Computed values

Crystal & Space group & System & Method & Remark & Result \\
\hline
K$_7$NbAs$_4$ & Pmn2$_1$ & point defect $\mathrm{Sr_{K}}$ (3-fold site), 1-in-14 replacement & r²SCAN+D3(BJ)-ATM & - & total spin magnetic moment of the cell 1 Bohr magnetons; largest atomic spin magnetic moment 0.153 Bohr magnetons \\
Pd$_4$Se$_2$Te$_5$S & P1 & - & MS-PBEl & - & calculated band gap 0.00 eV \\
Sr2CaAl7 & P-4m2 & - & TPSS & - & density of states within about 0.4 eV of the Fermi energy 0.428 states/eV per atom \\
BiGaO$_3$ & Pmc2$_1$ & neutral point defect $\mathrm{V_{O}}$ (site 1 of 3), 30-atom simulation cell & HISS+SOC & - & calculated largest eigenvalue gap in the neighborhood of the Fermi level 2.128 eV; calculated E$_{LUMO}$ − E$_{HOMO}$ 2.128 eV \\
BaSrAl$_4$O$_8$ & P$\bar{3}$1m & neutral point defect $\mathrm{Sr_{i}}$, 42-atom simulation cell & HSE06 hybrid DFT & - & maximum host-atom displacement 0.438 Å \\
KBaSb & P6$_3$/mmc & - & GW (G0W0@PBEsol) & - & calculated band gap 0.87 eV \\
Th$_2$NBiO & I$\bar{4}$m2 & - & GGA-PBEsol & - & volume 21.1 Å³ per atom \\
NaLa$_2$TlSe$_4$ & P2/m & - & PET-OMat-S (machine-learned potential) & - & enthalpy of formation -1.60 eV atom⁻¹ \\
Zr4NbPd3 & P4/mmm & (110) surface, 9.6 Å film & GGA-PBEsol & - & E$_{vac}$ − E$_F$ 3.93 eV \\
Ti$_4$Rh$_2$Pt$_2$Cu$_3$AgAl$_4$ & I$\bar{4}$2m & - & GGA-PBEsol & - & enthalpy of formation -0.64 eV atom⁻¹ \\
La$_4$SiAs$_2$Se & P2/m & point defect $\mathrm{Bi_{Si}}$, 1-in-4 replacement & HSE06 hybrid DFT & doubtful: it includes the strain energy of another functional's geometry & substitutional energy -1.19 eV \\
ordered Hf$_{1.5}$Zr$_{0.5}$Co & Pmc2$_1$ & - & GGA-PBEsol & - & softest optical mode frequency at q = 0 (negative if unstable) 63.98 1/cm \\